Simulation summary

We ran r²SCAN+rVV10 on the etch step (*O)SiF3 + Cl(g) → *O• + SiClF3(g) (Cl• breaking the last Si-O back bond, from the Si side; once the site has reacted with 2 HF) on am-SiO2 with 4.1 F per nm² of surface (initial first coordination shell of one Si: F at 1.56, 1.57, 1.57 Å and O at 1.60 Å, in-plane cell area 1.45 nm²) (remark: this method missed its lab check on barriers; one patch of a glass that a learned potential made; one site of one small amorphous model; semilocal DFT tends to lower or remove radicals' barriers; the surface is metastable, as it has a lower form) and found that its intrinsic barrier from the adsorbed state is 1.40 eV, its reverse activation energy from the adsorbed products is 0.21 eV and its highest overall barrier between any state and a later state, with the desorption step counted is 1.75 eV.